B19 TiPt, uniaxial strain ε = +3% along [001]
functional: HSE06
DOS within ~0.2 eV of E_F: 0.689 states/eV per atom
average Fermi velocity: 4.300 10⁵ m/s
strain energy: 11.43 meV per atom
axial stress under uniaxial loading (tensile positive): 7.636 GPa

Heusler YCu2In [Fm-3m]
functional: rMS-RPBEl
DOS within ~0.2 eV of E_F: 0.344 states/eV per atom
average Fermi velocity: 6.969 10⁵ m/s

NiAs-type titanium monosulphide, uniaxial strain ε = -1.2% along [1-100]
functional: HSE06
DOS within ~0.2 eV of E_F: 0.315 states/eV per atom
average Fermi velocity: 3.433 10⁵ m/s
strain energy: 0.415 meV per atom
axial stress under uniaxial loading (tensile positive): -1.446 GPa

tetragonal Cu2 Mg1 Sn1 Te4 [P-42m]
functional: LAK
DOS within ~0.2 eV of E_F: 0.105 states/eV per atom

tetragonal Ca2 Cu1 Ge2 Ni1 [P-4m2]
functional: r²SCAN+rVV10
DOS within ~0.2 eV of E_F: 0.546 states/eV per atom

monoclinic Al3 As1 Ga1 N3 [Cm], P = 6 GPa
functional: PBEsol
DOS within ~0.2 eV of E_F: 0.089 states/eV per atom

orthorhombic Ir1 Sr2 Zn1 [Amm2]
functional: r2SCAN
DOS within ~0.2 eV of E_F: 0.441 states/eV per atom
average Fermi velocity: 4.629 10⁵ m/s
ħω_p (directional average): 3.413 eV
direction-averaged ρλ: 23.73 10⁻¹⁶ Ω m²

Y3C [Immm]
functional: PBEsol
DOS within ~0.2 eV of E_F: 1.314 states/eV per atom
average Fermi velocity: 2.135 10⁵ m/s

orthorhombic Co1 Hf1 Ni1 Zr1 [Amm2], +2% (001) biaxial strain
functional: HSE06
DOS within ~0.2 eV of E_F: 0.652 states/eV per atom
average Fermi velocity: 3.496 10⁵ m/s
strain energy: 7.764 meV per atom
mean biaxial stress (tension positive): 3.056 GPa

Ba2AuCu [P4/mmm]
functional: r2SCAN
DOS within ~0.2 eV of E_F: 0.875 states/eV per atom
ħω_p (directional average): 5.128 eV
basal-plane Drude plasma energy ħω_p: 5.189 eV
free-carrier plasma energy in the c direction: 5.002 eV
direction-averaged ρλ: 11.59 10⁻¹⁶ Ω m²
basal-plane ρλ: 11.29 10⁻¹⁶ Ω m²

WPd2 [Immm], +2% biaxial strain in the (001) plane
functional: HSEsol
DOS within ~0.2 eV of E_F: 0.414 states/eV per atom
average Fermi velocity: 6.770 10⁵ m/s
strain energy: 19.50 meV per atom
mean biaxial stress (tension positive): 10.48 GPa

orthorhombic C1 Ge8 Si1 [Imm2], -3.6% (001) biaxial strain
functional: GFN1-xTB (tight binding)
DOS within ~0.2 eV of E_F: 0.116 states/eV per atom
strain energy: 24.26 meV per atom
mean biaxial stress (tension positive): -5.019 GPa

4H-Ag [P63/mmc], +1% biaxial strain in the (0001) plane
functional: r²SCAN-L
DOS within ~0.2 eV of E_F: 0.280 states/eV per atom
average Fermi velocity: 13.65 10⁵ m/s
mean biaxial stress (tension positive): 1.483 GPa

hexagonal Ag1 Ba1 Bi1 [P-6m2]
functional: LDA
DOS within ~0.2 eV of E_F: 0.248 states/eV per atom
average Fermi velocity: 2.568 10⁵ m/s

trigonal Cu2 Ge2 Sc1 Y1 [P3m1], in the YScAu2Ge2 lattice
functional: PBEsol
DOS within ~0.2 eV of E_F: 0.206 states/eV per atom

tetragonal Mo1 Rh1 Zr2 [P4/mmm], in the Zr2MoAg lattice
functional: r2SCAN
DOS within ~0.2 eV of E_F: 0.846 states/eV per atom
average Fermi velocity: 3.264 10⁵ m/s
ħω_p (directional average): 4.178 eV
basal-plane Drude plasma energy ħω_p: 4.249 eV
free-carrier plasma energy in the c direction: 4.034 eV
direction-averaged ρλ: 12.51 10⁻¹⁶ Ω m²